DFT results

[MACE-MPA-0 (machine-learned potential)] Zn2TeSe [P3m1]: elastic tensor component C44 = 18.31 GPa, polycrystalline Poisson's ratio ν (Hill average) = 0.306, polycrystalline P-wave velocity = 3.841 km/s, transverse sound velocity v_t of the polycrystalline aggregate = 2.029 km/s, Debye temperature derived from elastic moduli = 225.7 K
[GGA-PBEsol] hexagonal FeTe [P63/mmc], +1% uniaxial strain along [0001], other dimensions held: calculated band gap = 0.00 eV